gaseous CuCp(N2)⁻, doublet, anion of: (cyclopentadienyl)(dinitrogen)copper
functional: ωB97X-D3(BJ)
remark: the ion is at best metastable
minimum Cu–C distance between central atom and ligand: 2.139 angstrom
maximum Cu–C distance (central atom to ligand): 2.885 angstrom
Cu–N interatomic distance (central atom to ligand): 1.904 angstrom
Cnt–Cu–N angle (Cnt = cyclopentadienyl centroid): 150 deg

gaseous Cu(C2H4)⁻, singlet, in loosely held pieces, anion of: (ethylene)copper
functional: ωB97X-D3(BJ)
shortest Cu–C distance: 4.216 angstrom

gaseous CuCp(C2Me2)⁻, doublet, anion of: (2-butyne)(cyclopentadienyl)copper
functional: ωB97X-D3(BJ)
remark: the ion is at best metastable
minimum Cu–C distance between central atom and ligand: 1.957 angstrom
maximum Cu–C distance (central atom to ligand): 2.882 angstrom
C2Me2-Cu-Cp angle: 141 degrees